DFT results

[ωB97M-V//ωB97X-D3(BJ)] ion-pair production in the gas phase (e + Ta(O)H2 → Ta(O)H⁺ + H⁻ + e) (remark: not checked against measurements; a ground state's spin is unsure): thermochemical threshold Eth(0 K) = 10.30 eV
[B2GP-PLYP-D3(BJ)//ωB97X-D3(BJ)] the gas-phase ion-pair formation e⁻ + GeF4(NCMe) → GeF4⁻ + MeCN⁺ + e⁻, NCMe: acetonitrile (remark: not checked against measurements): thermochemical threshold Eth(0 K) = 11.01 eV
[PBE0-D3(BJ)//ωB97X-D3(BJ)] dissociative electron attachment to gas-phase GaCl(AsH3) producing GaCl⁻ and AsH3 (remark: not checked against measurements): thermochemical threshold Eth(0 K) = -0.12 eV
[r²SCAN-D4//ωB97X-D3(BJ)] gas-phase dissociative ionization e⁻ + Co(MeCp)H → CoH + MeCp⁺ + 2 e⁻ (remark: not checked against measurements; a ground state's spin is unsure): thermochemical threshold Eth(0 K) = 11.03 eV
[B2GP-PLYP-D3(BJ)//ωB97X-D3(BJ)] gas-phase dissociative electron attachment e⁻ + tmeda → (CH3)2NCH2CH2 + NMe2⁻, parent molecule: tetramethylethylenediamine (remark: not checked against measurements): thermochemical threshold Eth(0 K) = 2.73 eV
[r²SCAN-D4//ωB97X-D3(BJ)] gas-phase dissociative ionization e⁻ + Si(NH2)(OMe)3 → Si(NH2)(OMe)2⁺ + OCH3 + 2 e⁻ (remark: not checked against measurements): thermochemical threshold Eth(0 K) = 10.87 eV
[PBE0-D3(BJ)//ωB97X-D3(BJ)] gas-phase dissociative electron attachment e⁻ + ScCl2(NHMe) → ScCl2⁻ + NHMe (remark: not checked against measurements): thermochemical threshold Eth(0 K) = 2.59 eV
[PBE0-D3(BJ)//ωB97X-D3(BJ)] gas-phase dissociative ionization e⁻ + AlH3(SMe2) → AlH3 + Me2S⁺ + 2 e⁻ (remark: not checked against measurements): thermochemical threshold Eth(0 K) = 9.41 eV